First-principles data

We ran ωB97X-D3(BJ) on gaseous MoCl6⁻ (doublet, anion of: molybdenum hexachloride) and found that its zero point energy (ZPE) is 0.197 eV, its harmonic wavenumber of the lowest-frequency vibration is 63 1/cm and its max. harmonic vib. freq. is 386 1/cm.

When an O atom (neighbours Ga at 1.83 Å (which has 3 O), Ga at 1.87 Å (4 O), Zn at 2.04 Å (4 O); 1.96 Å from the defect) at an O vacancy holding one H (charge 0; as H on metal; the missing O was bonded to 2 Ga and 1 Zn; nearest metals Zn at 1.9 Å, Ga at 1.9 Å, Ga at 2.3 Å, Zn at 3.3 Å and Ga at 3.3 Å) in amorphous Ga-Zn oxide (Ga:Zn = 1:1) is calculated with r²SCAN (remark: not checked against measurements; a learned potential made the glass; this form is never the stable one in HSE06), the isotropic hyperfine interaction constant of the ¹⁷O nucleus is -45.7 MHz, the smallest-magnitude ¹⁷O A-tensor principal component is -30.0 MHz, the intermediate-magnitude principal component of the oxygen-17 hyperfine interaction is -30.6 MHz and the principal value of A(¹⁷O) with the largest magnitude is -76.5 MHz.

When MoO2Cl2 adsorbed on a full inhibitor layer of benzenethiol (bound by PhSH + NH2* → C6H5S* + NH3; 3.4 per nm²), less one molecule per cell, on amorphous Si$_{3}$N$_{4}$ surface with 4.3 NH$_{2}$ nm⁻² and 4.3 NH nm⁻² (surface cell area 1.16 nm²) is calculated with rev-vdW-DF2//r2SCAN+rVV10 (remark: not checked against measurements; one patch of a glass that a learned potential made; the slab has a lower form), the energy of molecular adsorption, with negative values meaning bound is -0.86 eV.

We ran r2SCAN-D4//rev-vdW-DF2 on the sublimation 1/3 Ga3(NMe2)3H6(s) → GaC2H8N(g) (crystalline molecular solid, P21/c symmetry, primitive-cell Z = 4) (remark: the same calculation in rev-vdW-DF2 missed its lab check on differences between like compounds) and found that its E$_{sub}$ (no ZPE or thermal corrections) is 135.5 kJ mol⁻¹ and its enthalpy change on sublimation at 298 K is 129.0 kJ mol⁻¹.

When GaN(0001), with H on three in four of the top Ga atoms is calculated with HSE06//r2SCAN+rVV10 (remark: the slab has an unscreened polarization field; a thin slab's edges, which may be those of its other face), the energy of the top of the valence band relative to the vacuum level is -7.62 eV and the E$_{CBM}$ − E$_{vac}$ is -4.25 eV.

We ran scalar-relativistic LDA on the isolated neutral Cl–Ag diatomic system (energies in the center-of-mass system, collision at zero impact parameter, lowest state found) (remark: not checked against measurements) and found that its minimum internuclear distance at a collision energy of 1000 eV is 0.565 angstrom and its minimum internuclear distance at a collision energy of 3000 eV is 0.3855 angstrom.

We ran HSE06 ΔSCF on r2SCAN geometries on an In atom (neighbours O at 2.11, 2.23, 2.24, 2.25 and 2.62 Å; H at 1.73 Å; nearest metal Ga at 3.12 Å; 1.73 Å from the defect) at interstitial H (charge -1; as H on metal; nearest metals In at 1.7 Å, Ga at 2.6 Å, Zn at 2.7 Å, Ga at 2.8 Å and Zn at 3.1 Å) in a-InGaZnO (In:Ga:Zn = 2:1:3) (remark: not checked against measurements; a learned potential made the glass; usually not the lowest form at this charge; includes a lasting rearrangement of the glass; without the cell's charged background, about 0.2 eV higher per unit of positive charge) and found that its indium 3d core-level binding energy minus its mean value in the film without defects is -0.09 eV.

We ran HSE06//r2SCAN+rVV10 on the removal of one surface atom as GaF3(g) on rearranged form of fluorinated β-Ga2O3(010), with terminal F and bridging F, after replacing 4.4 O per nm² by 2 F each (1.37 nm² supercell) (remark: not checked against measurements; a rebuilt layer, which a real surface needn't reach; an upper bound) and found that its lowest removal energy found among the sites, with any ligands supplied by the surface is 3.08 eV.

When H interstitial in amorphous In$_{2}$O$_{3}$ (charge state +1, H forms a hydroxyl on an O with three In neighbours (2.28, 2.32, 2.33 Å), nearest other O 2.0 Å from H) is calculated with r²SCAN (remark: a learned potential made the glass; this method's wavenumbers just missed their lab check), the harmonic ν(O-H) is 3438 1/cm, the interatomic distance of the O–H bond is 0.982 angstrom and the Q$_{B}$(H) is 0.61 e.

We ran r2SCAN+rVV10 on initially bare (110)-oriented InP after a surface uptake of 2.0 × 10¹⁴ HBr/cm² (1.47 nm² supercell) (remark: this method missed its lab check on level shifts) and found that its valence band maximum of the slab's upper half relative to vacuum is -6.14 eV and its lowest unoccupied state in the upper half of the slab, referenced to the vacuum level is -4.65 eV.

We ran r2SCAN ΔSCF on r2SCAN+rVV10 geometries on a Ge atom (in Cl3Ge; bonded to 3 Cl, and to Ir of the surface) of reacted GeCl4 (split into Cl3Ge (on Ir) and Cl (on Ir)) on bare Ir(111) surface (surface concentration Γ = 0.98 nm⁻²) (remark: its lab check passed, but had no case like this; a 3p hole stands in for the 3d one; other products may be lower) and found that its binding energy E$_{b}$ of the germanium 3d5/2 level with respect to the Fermi energy after calibration to one experimental line is 30.49 eV.

We ran r²SCAN on V_O near the a-HfO$_{2}$/a-SiO$_{2}$ interface (site in the amorphous HfO$_{2}$ film, 2.7 Å off interface 1, CN = 3 (Hf)) (remark: one site in one model; includes a wider rearrangement of the stack; not converged with the cell's size; a lower structure may be missing; the same calculation in HSE06 missed its lab check) and found that its effective electron correlation energy, U_eff, of the defect in charge state +1 is 0.32 eV.

When an O atom (bonded to 2 Ga and 1 Zn; 3.66 Å from the defect) at an O vacancy holding one H (charge -1; as H on metal; the missing O was bonded to 1 Ga and 3 Zn; nearest metals Zn at 2.0 Å, Ga at 2.2 Å, Zn at 2.5 Å, Zn at 2.5 Å and Zn at 2.7 Å) in low-density amorphous InGaZnO$_{4}$ (5.53 g/cm³) is calculated with r²SCAN (remark: such values missed their lab check; a learned potential made the glass; it may ionize in a larger cell; metals trap two of the electrons, and in HSE06 such forms are almost never as stable as charge +1), the ¹⁷O NMR quadrupolar coupling parameter C_Q is 5.05 MHz and the quadrupole asymmetry parameter η is 0.23.

We ran vdW-DF2 on Si(OH)(OtBu)3 adsorbed on bare Cu(111) (intact molecule, surface coverage 0.67 nm^-2) (remark: the same calculation in r2SCAN+rVV10 missed its lab check) and found that its E$_{ad}$ (negative values indicate attraction to the surface) is -0.81 eV.

We ran r2SCAN + Kubo-Greenwood on PBEsol geometries on amorphous W45N30O25 (melt-quenched, atoms at rest) (remark: this method missed its lab check on glasses; the true value may be far higher, owing to localization; not fully relaxed; a learned potential made the glass) and found that its zero-temperature resistivity is 403 μΩ cm.

When the gas-phase reaction WCl5 + Si(OH)(OSiH3)3 → W(OH)Cl4 + SiCl(OSiH3)3 (second reactant: a molecular model of a lone silanol; surface modeled: silica) is calculated with transition-state theory with Eckart tunneling on ωB97M-V//ωB97X-D3(BJ) (remark: not checked against measurements; strong spin-orbit coupling is left out), the log10 k at 100 °C (high-pressure limit, k in cm³ molecule⁻¹ s⁻¹) is -21.2, the log10 k at 200 °C (high-pressure limit, k in cm³ molecule⁻¹ s⁻¹) is -20.4, the log10 k at 300 °C (high-pressure limit, k in cm³ molecule⁻¹ s⁻¹) is -19.8 and the log10 k at 400 °C (high-pressure limit, k in cm³ molecule⁻¹ s⁻¹) is -19.4.

We ran ωB97M-V/C-PCM//B3LYP-D4 on the aqueous-phase oxidation of SiH$_{2}$(OH)-SiH$_{2}$F (a model cluster for silicon) by HO$_{2}$⁻ at the Si-Si bond (extra explicit H2O: 3, etchant: 1 mol/L, reaction type: multistep oxidation) (remark: this method missed its lab check; the change with temperature is unreliable) and found that its log10 of the pseudo-first-order Eyring rate constant per bond in s⁻¹ at 80 °C and 1 mol/L etchant is 8.9.

We ran HSE06 on interstitial H next to interstitial N in monoclinic HfO2 (P21/c) (charge -1, spin 1/2, about C1 symmetry, nucleus: Hf with 7 O at 2.05 to 2.36 Å and 1 N at 2.32 Å, 2.32 Å from the atom with the most spin) (remark: this charge is never the stable one; the isotropic part lacks core polarization) and found that its Hf-177 isotropic HFCC is 37.0 MHz and its ¹⁷⁷Hf dipolar HFC A$_{dip}$ (A∥ = A$_{iso}$ + 2A_dip) is 4.79 MHz.

We ran HSE06 + transition-state theory with r2SCAN prefactors on amorphous indium gallium oxide (In:Ga = 1:5 in atomic ratio) with interstitial hydrogen (number of atoms: 180, sample index: 4) (remark: a learned potential made the glass; the activation energy is too high, to judge by measurements) and found that its log10 of the defect diffusion coefficient in cm²/s for charge state +1 at 100 °C is -19.3, its log10 of the defect diffusion coefficient in cm²/s for charge state +1 at 200 °C is -15.5, its log10 of the defect diffusion coefficient in cm²/s for charge state +1 at 300 °C is -13.0 and its log10 of the defect diffusion coefficient in cm²/s for charge state +1 at 400 °C is -11.2.

When the gas-phase oxidative addition of SiH$_{2}$Cl$_{2}$ to Rh(acac) to give Rh(SiH$_{2}$Cl)(acac)Cl (acac: acetylacetonate) is calculated with ωB97X-D3(BJ), the Si–Cl distance in the product (broken bond) is 2.96 angstrom, the product Mayer bond order for the broken silicon–chlorine bond is 0.12, the interatomic distance R(Rh-Si) of the newly created bond in the product is 2.18 angstrom, the Mayer bond order between the newly bonded Rh and Si atoms in the product is 1.11, the interatomic distance R(Rh-Cl) of the newly created bond in the product is 2.29 angstrom and the Mayer bond order between the newly bonded Rh and Cl atoms in the product is 0.87.

When the reaction O-H* + Hf(OiPr)4 → O-Hf(OiPr)3* + iPrOH (Hf(OiPr)4 = tetraisopropoxohafnium) at a full inhibitor layer of bis(dimethylamino)dimethylsilane (bound by SiMe2(NMe2)2 + H* → SiC4H12N* + C2H7N; 2.1 per nm²), less one molecule per cell, on amorphous SiO2 with 4.1 OH per nm² (1.45 nm² cell, gas at 10 Pa) is calculated with transition-state theory on optB88-vdW//r2SCAN+rVV10 (remark: not checked against measurements; an unconfirmed saddle; crowded by its periodic images; one patch of a glass that a learned potential made; the reference layer relaxed to a lower form; the separated products may be too high; the slab has a lower form; with estimated vibrations), the base-10 logarithm of the per-site net rate in s⁻¹ at 150 °C, assuming no competing reactions is 4.1, the base-10 logarithm of the per-site net rate in s⁻¹ at 250 °C, assuming no competing reactions is 4.1 and the base-10 logarithm of the per-site net rate in s⁻¹ at 350 °C, assuming no competing reactions is 4.0.

We ran B2GP-PLYP-D3(BJ)//ωB97X-D3(BJ) on the gas-phase dissociation PbH3 → PbH2 + H (remark: not checked against measurements) and found that its bond strength (BDE, 0 K) is 1.21 eV.

We ran rev-vdW-DF2 on the band of the rock of SiH3 bonded to Ge (2 modes per cell) at the reacting site after the step SiH4(g) → SiH3* + H* (at two bonded surface atoms (bare Ge and bare Ge)) on otherwise H-terminated Si(110) (1.3 nm² surface cell) (remark: the product may have lower forms) and found that its ω$_{harm}$ (intensity-weighted mean) is 497 1/cm.

We ran r2SCAN+rVV10 on the reaction Mo(CO)6 → Mo(CO)5* + CO* at a full inhibitor layer of butanethiol (bound by BuSH → C4H9S* + ½ H2; 5.9 per nm²) on pristine Mo(110) (surface cell area 1.54 nm²) (remark: not checked against measurements; a higher saddle may lie on the way; the inhibitors move aside, over an unknown barrier; the top may be a constrained point on the way into the layer) and found that its transition-state energy relative to the separated reactants is 1.32 eV and its inhibitor-induced shift in transition-state energy (inhibited minus uninhibited surface, each at its best site) is 6.63 eV.